We ran SCC-DFTB+LJ (tight binding) on C<sub>28</sub>H<sub>16</sub>N<sub>2</sub> [C2/c] (at 3 GPa) and found that its calculated band gap is 1.83 eV.